Simulation summary

Q: What does DFT-PBEsol give for a Pb dopant on a Mg site in Mg2Fe3Sn (R-3m) (1 of 8 replaced)?
A: The substitution energy is 0.69 eV.

Q: What does DFT (r2SCAN) give for Ni substituting for Pt in Zr4PtAg (P4/mmm) (1 in 4)?
A: The DOS within ~0.4 eV of E_F is 0.602 states/eV per atom.